Calculated properties

DFT-r2SCAN run on Al2Ca3Ge2 (Immm, #71), V_Al⁰ center, Al-rich limit finished: defect formation enthalpy ΔHf = 1.4 eV